Computed values

At the hybrid DFT (HSE06) level, the nitrogen–germanium complex (N_O–Ge_Ga) in monoclinic gallium sesquioxide (remark: the host may rearrange around Ge_Ga–N_O(+3)) shows a transition level above valence band (+3/+2) of 0.76 eV and a transition level below conduction band (+3/+2) of 3.43 eV.
According to r2SCAN with HSE06 band edges, S on P's site in CdP2 (Pna21) (site 4a at 0.01 0.73 0.15) has a unpaired electrons (charge +1) of 0.00, a unpaired electrons (charge 0) of 1 and a unpaired electrons (charge -1) of 0.00.
At the r2SCAN with HSE06 band edges level, a substitutional silicon impurity at the boron site in Ba6SrZr(BO3)6 (R-3, No. 148) (in the growth that favours it most) (remark: further charges may be stable) shows a formation energy with Fermi level at valence band top (charge +1) of -2.70 eV.
According to DFT (r2SCAN), Ca4Ni3C5(100) surface (C2/m, No. 12) (Ca termination above C) has a surface energy of 1.06 J/m2.
At the hybrid DFT (HSE06) level, a native selenium interstitial in CdZn3Se4 (P-4m2, No. 115) shows a transition level above valence band (+1/0) of 0.23 eV and a transition level below conduction band (+1/0) of 1.87 eV.
At the r2SCAN+rVV10 level, Cd8Te7Se(100) surface (F-43m, No. 216) (half a plane of Cd termination above 4 Te, from the bulk band edges) shows an electron affinity of 4.34 eV.
At the r2SCAN with HSE06 band edges level, V on Zn's site in clinopyroxene CaZnGe2O6 (C2/c) (in the growth that favours it most) (remark: further charges may be stable) shows a formation energy with Fermi level in mid gap of -0.48 eV.
According to r2SCAN with HSE06 band edges, a missing zinc atom in defect spinel Zn2Ti3O8 (remark: further charges may be stable) has a unpaired electrons (charge +2) of 2 and a unpaired electrons (charge -2) of 0.00.
According to r2SCAN+rVV10, NaMg2(SO3)2(OH)·H2O (P-1, No. 2) has a layer thickness between outermost nuclei of 7.35 Å, a layer spacing in the crystal of 6.65 Å and a shortest contact between layers of 1.75 Å.
At the r2SCAN+rVV10 with HSE06 band edges level, a native oxygen interstitial in alpha-plumbous oxide (in the growth that favours it most) (remark: further charges may be stable) shows a formation energy with Fermi level at valence band top (charge 0) of 0.87 eV and a formation energy with Fermi level at valence band top (charge -2) of 3.50 eV.
At the r2SCAN+rVV10 with HSE06 band edges level, a substitutional phosphorus impurity at the sulfur site in CsTmS2 (R-3m, No. 166) shows an emission width at 300 K (electron capture at charge 0) of 0.40 eV.
At the r2SCAN+rVV10 level, La6P5(010) surface (C2/m, No. 12) (half a plane of La2P termination above La2P2) shows an outer atoms move out from slab middle (P) of -0.12 Å and an outer atoms move out from slab middle (La) of -0.22 Å.
At the DFT (r2SCAN) level, a dilute Cu solute in Zr3Ti2Ga3 (P63/mcm) (remark: it replaces Ga) shows a heat of solution at saturation of 0.46 eV, a change of volume of -2.5 Å³ per solute atom and a solute moment of 0.1 μB.
At the r2SCAN with HSE06 band edges level, a missing silver atom in Ag10Si4O13 (P-1, No. 2) (site 2i at 0.21 0.17 0.56) (remark: further charges may be stable) shows a unpaired electrons (charge 0) of 1 and a unpaired electrons (charge -1) of 0.00.
At the DFT (r2SCAN) level, Pd3CuAl4(11-20) surface (R3, No. 146) (Al termination above CuAl) shows a work function of 4.71 eV.
At the r2SCAN with HSE06 band edges level, O vacancy in Li2Pt(IO3)6 (P3) (site 3d at 0.22 0.12 0.22) (remark: further charges may be stable) shows a unpaired electrons (charge +2) of 0.00, a unpaired electrons (charge +1) of 1 and a unpaired electrons (charge 0) of 0.00.
At the DFT (r2SCAN) level, SrSmCuS3(101) surface (Pnma, No. 62) (Cu termination above half a plane of S and S) shows an outer atoms move out from slab middle (Cu) of -0.36 Å.
According to DFT (r2SCAN), Cu2HgGeSe2S2(110) surface (C2, No. 5) (Hg termination above Se and, on the other side, S termination above Cu) has a mean surface energy of 0.51 J/m² and a mean tensile surface stress averaged over directions of 0.8 N/m.
According to r2SCAN+U, the (100) surface of FeTiTaO6 (P42nm) (ending in 3 O over FeTiTa) has a filled surface states above valence top of 0.18 eV and a tensile surface stress averaged over directions of 0.3 N/m.
According to DFT (r2SCAN), the yttrium–lithium complex (Y_Al–Li_Al) in aluminium nitride (AlN) has a transition level above valence band (-1/-2) of 1.48 eV.
At the r2SCAN with HSE06 band edges level, a hydrogen interstitial in CsPbAsO4 (P21/m, No. 11) (remark: further charges may be stable) shows a transition level above valence band (+1/-1) of 3.22 eV and a transition level below conduction band (+1/-1) of 1.51 eV.
According to r2SCAN with HSE06 band edges, a substitutional chlorine impurity at the oxygen site in SrBiO3 (C2/c, No. 15) (site 8f at 0.08 0.23 0.06) (remark: further charges may be stable) has a transition level above valence band (+1/-1) of 1.10 eV and a transition level below conduction band (+1/-1) of 0.28 eV.
At the hybrid DFT (HSE06) level, antimony on the cesium site in cesium tetrafluoroantimonate (CsSbF4) (Pbam, No. 55) (remark: From another starting structure this defect rearranged the whole cell, so a lower form exists, its energies are upper limits, and its levels may be wrong) shows a transition level above valence band (-1/-2) of 3.94 eV, a transition level below conduction band (-1/-2) of 1.90 eV, a transition level above valence band (-2/-4) of 3.95 eV and a transition level below conduction band (-2/-4) of 1.89 eV.
According to r2SCAN+rVV10, a neutral missing strontium atom in Sr3Al2As4 (C2/c, No. 15) (site 4e at 0 0.1 0.25, Sr-rich) has a unrelaxed formation energy of 4.99 eV.